RPBE//rev-vdW-DF2 gives scission of surface-bound C2H5 into surface-bound CH3 and CH2 on Ru(0001) (remark: not checked against measurements) a reaction energy relative to isolated adsorbed species, without coadsorbate interactions of -0.11 eV.
rev-vdW-DF2 predicts that the surface reaction AlF3_ads → AlF2_ads + F_ads on single-crystal Mo(111) (remark: this method puts whole depositions too far uphill) has a reaction energy relative to isolated adsorbed species, without coadsorbate interactions of 0.57 eV.
rev-vdW-DF2//r²SCAN+rVV10 predicts that the reaction Ru(C5H5)* + H2 → RuH* + CpH on amorphous SiO2 with 4.1 OH per nm², carrying the product of O-H* + RuCp2 → O-Ru(C5H5)* + CpH (supercell area of 1.45 nm²) (remark: not checked against measurements; one patch of a glass that a learned potential made; the precursor's own reaction is doubtful; the slab has a lower form) has an energy change of reaction from isolated reactants to adsorbed products of 0.09 eV, an overall energy change of reaction from isolated reactants to isolated products of 4.14 eV, an E(separated products) − E(separated reactants), with the surface annealed of 2.95 eV and a desorption energy E_des of the gas-phase product of 4.05 eV.